Calculated properties

ωB97X-D3(BJ) gives gaseous HfCp2(OMe)2⁺ (doublet, cation of: bis(cyclopentadienyl)dimethoxohafnium) an O–Hf–O valence angle of 102 degrees.